transition-state theory on rev-vdW-DF2//r2SCAN+rVV10 gives the reaction O-H* + (O)2HfCl2* → (O)3HfCl* + HCl (later ligand exchange; following O-H* + HfCl4 → O-HfCl3* + HCl and then O-H* + O-HfCl3* → (O)2HfCl2* + HCl; the grafted Hf is bonded to two O and one OH of the surface) on amorphous SiO2 with 4.1 OH per nm² (1.45 nm² cell) (remark: r2SCAN+rVV10 missed its lab check on barriers; one patch of a glass that a learned potential made; the products lie above the transition state) a log10[k(100 °C)/s⁻¹] of 2.7, a log10[k(200 °C)/s⁻¹] of 5.0, a log10[k(300 °C)/s⁻¹] of 6.4 and a log10[k(400 °C)/s⁻¹] of 7.5.

rev-vdW-DF2 predicts that solid-phase Ga(C4H10O)Cl3 (with C4H10O given by the SMILES CCOCC) (molecular crystal, space group P21/c, 4 formula units per primitive cell, hypothetical packing copied from the Al analogue) (remark: this method missed its lab check on differences between like compounds) has a ZPE(gas) − ZPE(crystal) of -1.6 kJ/mol.